Calculated properties

C on O's site in a stack of monoclinic HfO2(010) between TiN(001) electrodes with 7.5 more O per nm², 1.0 Å from the electrode's outer plane at interface 1, at a site bonded to 1 Hf + 1 Ti, 9.4×10¹³ per cm² by DFT (r2SCAN) (remark: one site in one model; the defect moves or rebonds away from this site) => number of Bader electrons that the electrode gains from the defect 1.17, length of the C atom's shortest bond, to O 1.36 Å, Bader charge of the C atom 0.29 e
substitutional Cl at the O site in orthorhombic Hf₀.₅Zr₀.₅O₂ between TiN(111) electrodes with an excess of 5.6 O per nm², 1.6 Å from the outermost electrode layer at interface 2, site with 3 Ti + 1 Zr nearest neighbours, areal density 6.3×10¹³ cm⁻² by DFT (PBEsol) (remark: one site in one model) => number of Bader electrons that the electrode gains from the defect 0.45, Bader charge of the Cl atom -0.79 e
V_O in an a-Al₂O₃ stack with Mo(110) electrodes on both sides and 6.2 excess O/nm², 1.2 Å from the outermost electrode layer at interface 2, site with 1 Al + 3 Mo nearest neighbours, areal density 8.9×10¹³ cm⁻² by DFT (PBEsol) (remark: one site in one model) => number of Bader electrons that the electrode gains from the defect 0.92